With GGA-PBEsol, we obtain for rutile vanadium dioxide (-1% uniaxial strain along [001]) a mean ε_trans of 0.278 %.
With GGA-PBEsol, we obtain for Co3NiSiPb (P3m1) (-1.5% uniaxial strain along [0001]) a mean ε_trans of 0.375 %.
Calculations on ScGaN2 (R-3m) (-0.75% uniaxial strain along [0001]) with GGA-PBE yield a mean ε_trans of 0.133 %.
With GGA-PBEsol, we obtain for CsKHCl (P4mm) (-1.2% uniaxial strain along [001]) a mean ε_trans of 0.228 %.
With GGA-PBE, we obtain for Mg2SnGeO6 (R3) (+1% uniaxial strain along [11-20]) a mean ε_trans of -0.277 %.
Calculations on BeZnO2 (P3m1) (-1% uniaxial strain along [1-100]) with GGA-PBE yield a mean ε_trans of 0.290 %.
Calculations on In2AlN3 (P-3m1) (+1.2% uniaxial strain along [11-20]) with GGA-PBEsol yield a mean ε_trans of -0.309 %.
With GGA-PBEsol, we obtain for Co3Ge2Se2 (R-3m) (-2.4% uniaxial strain along [0001]) a mean ε_trans of 0.704 %.
With GGA-PBE, we obtain for Mn2Pd3Ag3 (I4mm) (+0.75% uniaxial strain along [001]) a mean ε_trans of -0.287 %.
Calculations on HfTaS3Se (P3m1) (-2.25% uniaxial strain along [1-100]) with PBE+D3(BJ) yield a mean ε_trans of 0.393 %.
Calculations on BaCuP (P63/mmc) (+1% uniaxial strain along [0001]) with DFT-LDA yield a mean ε_trans of -0.278 %.
Calculations on CoNiO4 (R-3m) (-3% uniaxial strain along [11-20]) with PBE+D3(BJ) yield a mean ε_trans of 0.836 %.
Calculations on Mn6IrPd (P-6m2) (-0.8% uniaxial strain along [0001]) with GGA-PBE yield a mean ε_trans of 0.197 %.
Calculations on Mg2TiSiO6 (R3) (-1.2% uniaxial strain along [11-20]) with GGA-PBEsol yield a mean ε_trans of 0.344 %.
With GGA-PBEsol, we obtain for Cu2ZnGeTe4 (I-42m) (-1.5% uniaxial strain along [001]) a mean ε_trans of 0.572 %.
Calculations on tetragonal barium peroxide (+1.5% uniaxial strain along [110]) with GGA-PBEsol yield a mean ε_trans of -0.315 %.